Relaxed structures from a DFT study of an ordered monolayer of the thiol C6HF5S (R-SH → RS* + ½ H2, R = pentafluorophenyl) on bare Ta(110)

They can include metastable forms, forms that only their symmetry keeps from distorting, and reference structures, such as a clean host or a free molecule. Many lattices were held, and may come from another functional. Learned potentials proposed many of the starting structures, and made any amorphous part.

A slab (12 C, 10 F, 2 S and 24 Ta atoms), relaxed in rev-vdW-DF2 with the first 12 atoms held:
48
Lattice="-8.5573 0 0 -0.9508 -5.3786 0 0 0 30" pbc="T T F"
Ta -8.557 -4.034 1
Ta -5.705 -4.034 1
Ta -2.852 -4.034 1
Ta -6.656 -1.345 1
Ta -3.803 -1.345 1
Ta -0.951 -1.345 1
Ta -7.607 -2.689 3.329
Ta -4.754 -2.689 3.329
Ta -1.902 -2.689 3.329
Ta -5.705 0 3.329
Ta -2.852 0 3.329
Ta 0 0 3.329
Ta -0.963 -1.38 5.615
Ta -6.65 -1.31 5.59
Ta -3.801 -1.347 5.6
Ta -8.565 -4.043 5.667
Ta -5.702 -4.028 5.691
Ta -2.847 -4.039 5.707
Ta -4.692 -2.557 7.942
Ta -7.452 -2.533 7.889
Ta -0.152 -0.167 7.953
Ta -2.984 -0.129 7.955
Ta -5.815 -0.007 7.952
Ta -1.803 -2.673 8.085
S -8.457 -4.05 9.513
S -3.442 -3.829 9.684
F -4.493 -0.22 11.182
C -8.416 -3.989 11.307
C -3.862 -3.814 11.424
F -6.822 -2.206 11.373
F -0.471 -0.397 11.398
F -2.328 -2.045 11.845
C -9.229 -4.853 12.042
C -4.783 -4.715 11.97
C -7.659 -3.053 12.018
C -3.242 -2.928 12.308
C -5.064 -4.733 13.332
C -9.329 -4.775 13.427
C -7.739 -2.965 13.405
C -3.507 -2.933 13.674
F -5.016 -0.23 13.824
C -8.58 -3.822 14.116
F -6.988 -2.065 14.076
F -0.647 -0.223 14.102
C -4.425 -3.843 14.194
F -2.859 -2.082 14.497
F -4.699 -3.861 15.507
F -8.653 -3.74 15.452

A slab (12 C, 10 F, 2 S and 24 Ta atoms), relaxed in rev-vdW-DF2 with the first 12 atoms held:
48
Lattice="5.7048 8.0679 0 -3.8032 2.6893 0 0 0 30" pbc="T T F"
Ta -1.902 1.345 1
Ta 0.951 1.345 1
Ta 0 4.034 1
Ta 2.852 4.034 1
Ta 1.902 6.723 1
Ta 4.754 6.723 1
Ta 0 0 3.329
Ta -0.951 2.689 3.329
Ta 1.902 2.689 3.329
Ta 0.951 5.379 3.329
Ta 3.803 5.379 3.329
Ta 2.852 8.068 3.329
Ta -1.874 1.378 5.624
Ta -0.025 3.998 5.622
Ta 2.878 4.069 5.622
Ta 0.928 9.376 5.623
Ta -2.849 4.031 5.67
Ta 1.904 6.721 5.67
Ta 0.888 5.277 7.89
Ta -1.827 5.473 7.889
Ta 2.928 8.162 7.893
Ta 1.838 10.654 7.892
Ta -0.944 2.685 8.061
Ta 0.007 8.064 8.06
S -2.836 4.025 9.578
S 1.913 6.714 9.58
C -2.818 4.017 11.373
F -0.442 4.26 11.431
F 2.492 4.379 11.433
C 1.929 6.7 11.375
F -1.387 1.082 11.48
F 1.371 9.019 11.482
C -0.193 1.188 12.112
C -1.622 4.144 12.087
C 2.21 5.531 12.088
C 1.67 7.858 12.113
C -0.185 1.175 13.503
C -1.597 4.133 13.477
C 2.236 5.513 13.478
C 1.693 7.857 13.504
F -0.425 4.243 14.14
F 2.526 4.371 14.141
F -1.341 1.056 14.191
C -2.784 3.99 14.192
C 1.978 6.68 14.194
F 1.423 8.988 14.193
F -2.767 3.975 15.533
F 2.003 6.67 15.534

A slab (12 C, 10 F, 2 S and 24 Ta atoms), relaxed in rev-vdW-DF2 with the first 12 atoms held:
48
Lattice="-4.754 5.3786 0 -3.8032 -5.3786 0 0 0 30" pbc="T T F"
Ta -2.852 -4.034 1
Ta -6.656 -1.345 1
Ta -3.803 -1.345 1
Ta -0.951 -1.345 1
Ta -4.754 1.345 1
Ta -1.902 1.345 1
Ta -4.754 -2.689 3.329
Ta -1.902 -2.689 3.329
Ta -5.705 0 3.329
Ta -2.852 0 3.329
Ta 0 0 3.329
Ta -3.803 2.689 3.329
Ta -7.611 1.319 5.594
Ta -1.901 1.348 5.635
Ta -4.753 1.369 5.582
Ta -6.659 -1.356 5.68
Ta -3.806 -1.347 5.686
Ta -0.948 -1.332 5.69
Ta -2.06 -2.812 7.905
Ta -4.855 -2.746 7.942
Ta -5.55 0.14 7.893
Ta -2.767 0.075 7.949
Ta -8.438 0.108 8.043
Ta -3.929 2.563 8.015
S -6.396 -1.383 9.582
S -1.33 -1.242 9.609
F -4.328 -3 11.042
C -6.036 -1.368 11.347
C -1.436 -1.377 11.397
F -4.985 1.942 11.377
F -2.676 0.649 11.575
F -7.629 0.343 11.784
C -5.057 -2.213 11.869
C -5.576 2.943 12.071
C -6.719 -0.546 12.243
C -2.04 -0.385 12.172
C -4.802 -2.28 13.234
C -5.52 2.897 13.46
C -6.49 -0.608 13.616
C -1.989 -0.411 13.563
F -3.871 -3.127 13.718
C -5.527 -1.482 14.116
F -4.895 1.879 14.086
C -1.344 -1.462 14.213
F -2.555 0.574 14.291
F -7.193 0.161 14.471
F -5.291 -1.55 15.434
F -1.293 -1.498 15.553

A slab (12 C, 10 F, 2 S and 28 Ta atoms), relaxed in rev-vdW-DF2 with the first 14 atoms held:
52
Lattice="-9.5081 2.6893 0 -0.9508 -5.3786 0 0 0 30" pbc="T T F"
Ta -2.852 -4.034 1
Ta -9.508 -1.345 1
Ta -6.656 -1.345 1
Ta -3.803 -1.345 1
Ta -0.951 -1.345 1
Ta -7.606 1.345 1
Ta -4.754 1.345 1
Ta -7.606 -2.689 3.329
Ta -4.754 -2.689 3.329
Ta -1.902 -2.689 3.329
Ta -8.557 0 3.329
Ta -5.705 0 3.329
Ta -2.852 0 3.329
Ta 0 0 3.329
Ta -6.676 -1.376 5.635
Ta -0.959 -1.375 5.61
Ta -3.79 -1.312 5.611
Ta -7.587 1.378 5.636
Ta -5.697 -4.034 5.671
Ta -2.852 -4.035 5.698
Ta -9.513 -1.344 5.672
Ta -4.618 -2.564 7.907
Ta -5.782 -0.101 7.898
Ta -0.127 -0.121 7.912
Ta -8.478 0.104 7.906
Ta -1.833 -2.667 7.957
Ta -2.915 -0.026 7.975
Ta -7.597 -2.69 8.058
S -5.703 -4.016 9.547
S -9.524 -1.347 9.554
C -9.758 -1.072 11.31
C -4.798 1.268 11.34
F -3.839 -0.923 11.356
F -1.003 -0.057 11.434
F -8.079 0.631 11.358
F -6.706 -1.93 11.485
C -1.213 -4.473 12.035
C -9.024 -0.1 11.998
C -4.376 0.124 12.025
C -6.29 -3.068 12.095
C -9.244 0.163 13.345
C -1.455 -4.213 13.38
C -4.504 0.017 13.407
C -6.435 -3.159 13.475
C -0.711 -3.236 14.044
F -4.09 -1.101 14.042
F -8.512 1.106 13.982
F -2.392 -4.918 14.051
C -5.065 1.065 14.138
F -6.977 -2.137 14.173
F -0.926 -2.989 15.345
F -5.205 0.963 15.468

A slab (12 C, 10 F, 2 S and 28 Ta atoms), relaxed in rev-vdW-DF2 with the first 14 atoms held:
52
Lattice="8.5572 8.0679 0 -3.8032 2.6893 0 0 0 30" pbc="T T F"
Ta -1.902 1.345 1
Ta 0.951 1.345 1
Ta 0 4.034 1
Ta 2.852 4.034 1
Ta 1.902 6.723 1
Ta 4.754 6.723 1
Ta 3.803 9.412 1
Ta 0 0 3.329
Ta -0.951 2.689 3.329
Ta 1.902 2.689 3.329
Ta 0.951 5.379 3.329
Ta 3.803 5.379 3.329
Ta 2.852 8.068 3.329
Ta 5.705 8.068 3.329
Ta -1.905 1.347 5.553
Ta 2.832 4.008 5.635
Ta 1.919 6.751 5.636
Ta 0.963 1.366 5.667
Ta -0.003 4.036 5.68
Ta 4.754 6.724 5.679
Ta 3.785 9.395 5.666
Ta -0.003 0.002 7.841
Ta -1.037 2.58 7.893
Ta 3.738 5.291 7.909
Ta 1.011 5.471 7.911
Ta 5.778 8.184 7.894
Ta 1.904 2.701 8.072
Ta 2.843 8.063 8.073
S -0.037 4.024 9.588
S 4.784 6.733 9.589
F 0.4 1.647 11.426
C -0.072 3.99 11.382
C 4.782 6.767 11.383
F 3.246 3.637 11.502
F 2.414 6.463 11.465
F 7.15 7.084 11.465
C 0.138 2.799 12.087
C -0.315 5.148 12.127
C 3.597 6.614 12.108
C 5.965 6.955 12.107
C 0.112 2.762 13.478
C -0.343 5.129 13.517
C 3.584 6.641 13.498
C 5.969 6.988 13.499
F 0.34 1.604 14.133
F 3.203 3.571 14.21
C -0.128 3.932 14.2
F 2.42 6.507 14.172
C 4.773 6.83 14.201
F 7.126 7.148 14.174
F -0.15 3.906 15.54
F 4.767 6.859 15.541

A slab (12 C, 10 F, 2 S and 28 Ta atoms), relaxed in rev-vdW-DF2 with the first 14 atoms held:
52
Lattice="0 8.0679 0 -6.6556 2.6893 0 0 0 30" pbc="T T F"
Ta -1.902 1.345 1
Ta -5.705 4.034 1
Ta -2.852 4.034 1
Ta 0 4.034 1
Ta -3.803 6.723 1
Ta -0.951 6.723 1
Ta -4.754 9.412 1
Ta 0 0 3.329
Ta -3.803 2.689 3.329
Ta -0.951 2.689 3.329
Ta -4.754 5.379 3.329
Ta -1.902 5.379 3.329
Ta -5.705 8.068 3.329
Ta -2.852 8.068 3.329
Ta -1.91 1.345 5.622
Ta -0.945 6.725 5.622
Ta -4.755 9.414 5.567
Ta -5.7 4.038 5.67
Ta -2.844 4.035 5.699
Ta -0.009 4.035 5.698
Ta -3.81 6.721 5.67
Ta -0.03 0.014 7.871
Ta -3.877 2.568 7.928
Ta -2.829 8.058 7.872
Ta -5.636 8.194 7.926
Ta -1.036 2.597 7.996
Ta -1.823 5.474 7.998
Ta -4.756 5.378 8.069
S -3.177 4.177 9.639
S -6.333 6.58 9.631
C -3.233 4.149 11.428
C -6.353 6.617 11.42
F -3.368 1.763 11.466
F -6.547 4.239 11.544
F -3.049 6.527 11.549
F -6.203 9.002 11.453
C -3.338 2.939 12.128
C -6.29 7.831 12.118
C -3.163 5.332 12.173
C -6.475 5.439 12.166
C -3.384 2.907 13.52
C -6.345 7.872 13.509
C -3.211 5.317 13.565
C -6.525 5.462 13.557
F -3.457 1.73 14.17
C -3.326 4.1 14.242
C -6.458 6.683 14.232
F -6.316 9.052 14.157
F -6.632 4.313 14.256
F -3.156 6.47 14.263
F -3.371 4.08 15.583
F -6.517 6.713 15.573

A slab (12 C, 10 F, 2 S and 28 Ta atoms), relaxed in rev-vdW-DF2 with the first 14 atoms held:
52
Lattice="-9.5081 2.6893 0 -0.9508 -5.3786 0 0 0 30" pbc="T T F"
Ta -2.852 -4.034 1
Ta -9.508 -1.345 1
Ta -6.656 -1.345 1
Ta -3.803 -1.345 1
Ta -0.951 -1.345 1
Ta -7.606 1.345 1
Ta -4.754 1.345 1
Ta -7.606 -2.689 3.329
Ta -4.754 -2.689 3.329
Ta -1.902 -2.689 3.329
Ta -8.557 0 3.329
Ta -5.705 0 3.329
Ta -2.852 0 3.329
Ta 0 0 3.329
Ta -9.542 -1.365 5.633
Ta -6.66 -1.34 5.635
Ta -7.538 1.391 5.597
Ta -5.663 -4.019 5.681
Ta -2.874 -4.044 5.68
Ta -3.842 -1.376 5.654
Ta -0.966 -1.313 5.654
Ta -8.569 0.107 7.692
Ta -2.878 -0.136 7.896
Ta -1.889 -2.659 8.025
Ta -5.692 0.005 7.961
Ta -0.949 -5.359 8.118
Ta -7.638 -2.578 8.084
Ta -4.802 -2.658 8.156
C -7.388 -0.593 9.357
F -5.48 1.414 9.473
S -3.118 -4.013 9.713
F -8.997 -2.562 9.704
C -6.266 -1.438 9.676
S -0.33 -1.859 9.834
C -8.266 -0.011 10.324
F -3.63 -0.783 11.048
C -6.165 -1.723 11.067
C -3.086 -4.381 11.487
F -5.312 -2.677 11.522
C -7.957 -0.181 11.651
C -2.951 -0.036 11.945
C -6.925 -1.082 12.021
F -1.66 -2.583 12.133
C -2.392 -3.666 12.462
F -8.626 0.427 12.652
F -6.75 -1.343 13.334
C -3.084 -0.344 13.293
F -3.885 -1.354 13.688
C -2.467 -3.982 13.816
C -2.348 0.365 14.24
F -1.776 -3.255 14.714
F -2.447 0.058 15.541

A slab (12 C, 10 F, 2 S and 32 Ta atoms), relaxed in rev-vdW-DF2 with the first 16 atoms held:
56
Lattice="-7.6065 5.3786 0 -3.8032 -5.3786 0 0 0 30" pbc="T T F"
Ta -2.852 -4.034 1
Ta -6.656 -1.345 1
Ta -3.803 -1.345 1
Ta -0.951 -1.345 1
Ta -7.607 1.345 1
Ta -4.754 1.345 1
Ta -1.902 1.345 1
Ta -5.705 4.034 1
Ta -4.754 -2.689 3.329
Ta -1.902 -2.689 3.329
Ta -8.557 0 3.329
Ta -5.705 0 3.329
Ta -2.852 0 3.329
Ta 0 0 3.329
Ta -6.656 2.689 3.329
Ta -3.803 2.689 3.329
Ta -3.803 -1.345 5.571
Ta -5.705 4.034 5.57
Ta -2.852 -4.035 5.67
Ta -6.655 -1.344 5.668
Ta -0.95 -1.344 5.67
Ta -7.606 1.344 5.676
Ta -4.754 1.344 5.668
Ta -1.901 1.344 5.676
Ta -4.636 -2.528 7.926
Ta -8.674 -0.165 7.927
Ta -2.966 -0.167 7.928
Ta -6.541 2.853 7.926
Ta -5.754 0.033 7.953
Ta -0.05 0.034 7.963
Ta -9.458 2.654 7.958
Ta -3.753 2.654 7.951
S -5.71 -4.029 9.518
S -7.595 1.335 9.516
C -5.72 -3.995 11.308
F -7.67 -2.613 11.336
F -5.576 -0.06 11.291
C -7.534 1.314 11.306
F -11.377 0.007 11.426
F -9.484 2.683 11.465
C -4.746 -4.667 12.05
C -6.7 -3.284 12.006
C -6.527 0.62 11.981
C -8.484 1.996 12.069
C -4.741 -4.632 13.441
C -6.713 -3.238 13.396
C -6.462 0.604 13.37
C -8.435 1.993 13.461
F -7.67 -2.54 14.046
F -5.478 -0.076 13.999
F -3.788 -5.288 14.135
C -5.729 -3.914 14.12
C -7.42 1.293 14.115
F -9.365 2.661 14.175
F -5.733 -3.879 15.461
F -7.365 1.281 15.456

A slab (12 C, 10 F, 2 S and 32 Ta atoms), relaxed in rev-vdW-DF2 with the first 16 atoms held:
56
Lattice="-7.6065 5.3786 0 -3.8032 -5.3786 0 0 0 30" pbc="T T F"
Ta -2.852 -4.034 1
Ta -6.656 -1.345 1
Ta -3.803 -1.345 1
Ta -0.951 -1.345 1
Ta -7.607 1.345 1
Ta -4.754 1.345 1
Ta -1.902 1.345 1
Ta -5.705 4.034 1
Ta -4.754 -2.689 3.329
Ta -1.902 -2.689 3.329
Ta -8.557 0 3.329
Ta -5.705 0 3.329
Ta -2.852 0 3.329
Ta 0 0 3.329
Ta -6.656 2.689 3.329
Ta -3.803 2.689 3.329
Ta -3.804 -1.344 5.574
Ta -5.705 4.034 5.574
Ta -2.855 -4.034 5.667
Ta -6.656 -1.344 5.666
Ta -0.952 -1.345 5.671
Ta -7.607 1.345 5.678
Ta -4.752 1.346 5.664
Ta -1.901 1.344 5.675
Ta -4.646 -2.524 7.942
Ta -8.666 -0.162 7.938
Ta -2.965 -0.165 7.943
Ta -5.744 0.037 7.945
Ta -9.47 2.652 7.95
Ta -3.761 2.656 7.943
Ta -6.544 2.851 7.936
Ta -3.843 -5.344 7.95
S -7.597 1.341 9.543
S -1.903 1.345 9.544
C -5.702 -4.015 11.336
C -7.595 1.356 11.333
F -3.316 -3.885 11.416
F -7.888 -1.016 11.438
F -4.286 1.232 11.423
F -7.296 3.729 11.398
C -7.443 2.55 12.047
C -4.507 -3.927 12.058
C -7.739 0.174 12.067
C -3.095 1.307 12.061
C -4.497 -3.887 13.449
C -7.442 2.571 13.438
C -7.732 0.177 13.458
C -3.103 1.341 13.453
F -3.329 -3.801 14.12
F -7.864 -0.981 14.141
F -4.271 1.288 14.127
C -7.586 1.38 14.149
F -7.303 3.74 14.099
C -5.702 -3.94 14.151
F -5.705 -3.902 15.493
F -7.581 1.388 15.491

A slab (12 C, 10 F, 2 S and 32 Ta atoms), relaxed in rev-vdW-DF2 with the first 16 atoms held:
56
Lattice="-0.9508 10.7572 0 -5.7048 0 0 0 0 30" pbc="T T F"
Ta -4.754 1.345 1
Ta -1.902 1.345 1
Ta -5.705 4.034 1
Ta -2.852 4.034 1
Ta -3.803 6.723 1
Ta -0.951 6.723 1
Ta -4.754 9.412 1
Ta -1.902 9.412 1
Ta -2.852 0 3.329
Ta 0 0 3.329
Ta -3.803 2.689 3.329
Ta -0.951 2.689 3.329
Ta -4.754 5.379 3.329
Ta -1.902 5.379 3.329
Ta -5.705 8.068 3.329
Ta -2.852 8.068 3.329
Ta -5.706 4.008 5.609
Ta -2.843 4.061 5.602
Ta -1.905 9.407 5.572
Ta -4.739 1.34 5.678
Ta -1.887 1.351 5.713
Ta -3.813 6.727 5.682
Ta -0.961 6.714 5.708
Ta -4.755 9.412 5.677
Ta -3.615 2.829 7.919
Ta -4.935 5.247 7.937
Ta -2.72 8.215 7.933
Ta -1.081 10.598 7.908
Ta -2.92 0.001 7.957
Ta -0.849 2.74 8.002
Ta -1.993 5.323 7.985
Ta -5.632 8.056 7.953
S -4.758 1.34 9.496
S -3.757 6.695 9.539
C -4.836 1.266 11.285
F -1.144 2.551 11.317
C -3.559 6.563 11.317
F -1.613 7.96 11.302
F -3.798 10.703 11.389
F -5.489 5.165 11.511
C -3.884 0.553 12.017
C -0.182 1.867 11.983
C -2.487 7.178 11.977
C -4.422 5.774 12.084
C -2.27 6.995 13.339
C -3.972 0.438 13.401
C -0.283 1.77 13.367
C -4.221 5.581 13.448
F -1.216 7.586 13.944
F -1.308 2.357 14.019
C -5.025 1.053 14.081
C -3.137 6.191 14.081
F -3.994 10.494 14.086
F -5.071 4.811 14.159
F -5.114 0.952 15.416
F -2.933 6.01 15.395

A slab (12 C, 10 F, 2 S and 32 Ta atoms), relaxed in rev-vdW-DF2 with the first 16 atoms held:
56
Lattice="0 8.0679 0 -7.6064 -2.6893 0 0 0 30" pbc="T T F"
Ta -6.656 -1.345 1
Ta -3.803 -1.345 1
Ta -4.754 1.345 1
Ta -1.902 1.345 1
Ta -5.705 4.034 1
Ta -2.852 4.034 1
Ta 0 4.034 1
Ta -0.951 6.723 1
Ta -5.705 0 3.329
Ta -2.852 0 3.329
Ta 0 0 3.329
Ta -6.656 2.689 3.329
Ta -3.803 2.689 3.329
Ta -0.951 2.689 3.329
Ta -4.754 5.379 3.329
Ta -1.902 5.379 3.329
Ta -3.8 -1.327 5.6
Ta -7.597 1.329 5.58
Ta -2.861 4.048 5.641
Ta -0.922 6.731 5.647
Ta -6.663 -1.357 5.673
Ta -4.751 1.345 5.671
Ta -1.903 1.37 5.652
Ta -5.706 4.032 5.682
Ta -6.731 2.597 7.891
Ta -0.938 2.688 7.904
Ta -1.834 5.312 7.867
Ta -2.805 -0.056 7.962
Ta -4.713 5.552 7.958
Ta -5.698 0.062 8.055
Ta -0.005 0.077 8.081
Ta -3.799 2.761 8.183
S -5.824 4.122 9.596
C -3.789 0.858 9.83
S -3.168 6.151 9.792
C -0.899 1.494 9.916
C -2.076 2.567 9.865
C -2.844 -0.179 10.137
C -1.435 0.122 10.061
F -5.189 0.445 10.206
C -3.428 2.182 10.292
F -1.691 3.683 10.648
F -7.603 -0.878 10.946
F -0.722 7.385 10.964
F -6.956 1.958 11.193
C -5.905 4.075 11.399
F -3.742 2.474 11.61
F -5.089 -1.768 11.801
C -6.489 2.943 11.979
C -5.547 5.119 12.257
C -6.645 2.807 13.351
C -5.694 5.001 13.638
F -7.197 1.694 13.868
C -6.232 3.842 14.191
F -5.332 6.02 14.44
F -6.376 3.73 15.52

A slab (32 Ta atoms), relaxed in rev-vdW-DF2 with the first 16 atoms held:
32
Lattice="0 8.0679 0 -7.6064 -2.6893 0 0 0 30" pbc="T T F"
Ta -6.656 -1.345 1
Ta -3.803 -1.345 1
Ta -4.754 1.345 1
Ta -1.902 1.345 1
Ta -5.705 4.034 1
Ta -2.852 4.034 1
Ta 0 4.034 1
Ta -0.951 6.723 1
Ta -5.705 0 3.329
Ta -2.852 0 3.329
Ta 0 0 3.329
Ta -6.656 2.689 3.329
Ta -3.803 2.689 3.329
Ta -0.951 2.689 3.329
Ta -4.754 5.379 3.329
Ta -1.902 5.379 3.329
Ta -6.656 -1.345 5.658
Ta -3.802 -1.343 5.655
Ta -4.755 1.344 5.657
Ta -1.901 1.345 5.657
Ta -5.705 4.033 5.655
Ta -2.853 4.034 5.656
Ta -0.001 4.033 5.657
Ta -0.95 6.726 5.656
Ta -5.709 0.003 7.911
Ta -2.847 -0.001 7.914
Ta -0.004 0.006 7.912
Ta -6.655 2.686 7.909
Ta -3.806 2.69 7.91
Ta -0.949 2.686 7.914
Ta -4.751 5.378 7.91
Ta -1.906 5.383 7.908
